lutetium manganese boride LuMn2B6 (#71)
functional: SevenNet-l3i5 (machine-learned potential)
ΔH_f: -0.6 eV/atom

magnesium phosphide MgP2 (#64)
functional: TM
ΔH_f: -0.4 eV/atom

CdIr2Ga2 (P4/mbm)
functional: vdW-DF2
remark: doubtful: it includes the strain energy of another functional's geometry
ΔH_f: 0.0 eV/atom

Na2OsRuF12 (C2)
functional: mBEEF
remark: doubtful: it includes the strain energy of another functional's geometry
ΔH_f: -2.3 eV/atom

BeHgGe2P4 (#82)
functional: r²SCAN
ΔH_f: -0.1 eV/atom

RuCo4Cu4 (I4/mmm)
functional: PBEsol
ΔH_f: 0.2 eV/atom

intermetallic ZrTa2Al4 (#139)
functional: AM05
ΔH_f: -0.4 eV/atom

Ti3Co4 (I4/mmm)
functional: r²SCAN
ΔH_f: -0.2 eV/atom

In4GeS3 (#139)
functional: r²SCAN
ΔH_f: -0.4 eV/atom

yttrium scandium gallium nitride Y2Sc3GaN6 (#6)
functional: PBEsol
ΔH_f: -1.6 eV/atom

SrCaMgPAs (#36)
functional: PET-OMAD-S+D3(BJ) (machine-learned potential)
ΔH_f: -1.1 eV/atom

intermetallic Pt4In (#74)
functional: PET-OMat-S (machine-learned potential)
ΔH_f: -0.2 eV/atom

intermetallic CrFe3 (#223)
functional: LAK
remark: doubtful
ΔH_f: 0.5 eV/atom

gadolinium lithium sulfide GdLiS2 (#166)
functional: r²SCAN
ΔH_f: -2.1 eV/atom

AgMoP2S6 (#13)
functional: r2SCAN+rVV10
ΔH_f: -0.5 eV/atom

zirconium niobium silicide ZrNb3Si2 (#42)
functional: SOGGA11
ΔH_f: -0.5 eV/atom